First-principles data

## trigonal TiCrN2 (P-3m1), Mn_Cr center (site 1 of 2), 1 out of 12
DFT (PBEsol) results
remark: not the ground state
density of states within about 0.4 eV of the Fermi energy: 0.611 states/eV per atom
near-E_F spin polarization: 32.08 %
net spin magnetisation per cell: 26.19 Bohr magnetons
maximum spin magnetic moment on a single atom: 2.333 Bohr magnetons

## tetragonal Au4In2SnSb (I4/mmm), Bi_Sn center, 1 out of 4
HSE12 results
density of states within about 0.4 eV of the Fermi energy: 0.343 states/eV per atom

## monoclinic CaIrNi (C2/m), Vac_Ir^{×} center, simulation box of 36 atoms
DFT (r2SCAN) results
density of states within about 0.4 eV of the Fermi energy: 0.682 states/eV per atom

## tetragonal MoGeSi (P4/nmm)
DFT (LDA) results
density of states within about 0.4 eV of the Fermi energy: 0.150 states/eV per atom

## RhPt3Zn4 (P4/mmm)
DFT (PBEsol) results
density of states within about 0.4 eV of the Fermi energy: 0.255 states/eV per atom

## La3N2S (P-3m1), neutral C interstitial, 24-atom cell
HSE12s results
density of states within about 0.4 eV of the Fermi energy: 0.182 states/eV per atom

## SnZr2MoS8 (C2/m), neutral Sn-on-S antisite (next to 1 Sn and 2 Zr), 24-atom cell
GFN1-xTB (tight binding) results
density of states within about 0.4 eV of the Fermi energy: 0.531 states/eV per atom

## triclinic V9Se8 (P1)
HSE12s results
density of states within about 0.4 eV of the Fermi energy: 0.300 states/eV per atom

## cubic Bi5Se8 (F-43m), P_Se center (4-fold site), with 12.5% phosphorus
HSE03 results
remark: doubtful: the average over energy may be far from the value at the Fermi level itself, and can even change the other way
density of states within about 0.4 eV of the Fermi energy: 0.303 states/eV per atom

## WPd4 (I4/m)
DFT (r2SCAN) results
density of states within about 0.4 eV of the Fermi energy: 0.650 states/eV per atom

## hexagonal Hf5CuPb3 (P6_3/mcm)
hybrid DFT (HSE06) results
density of states within about 0.4 eV of the Fermi energy: 0.596 states/eV per atom

## tetragonal Ta2V2GeSi (P4mm), Nb_Ta center (next to 4 Ge and 1 Si), 1 out of 8
TPSS results
density of states within about 0.4 eV of the Fermi energy: 0.555 states/eV per atom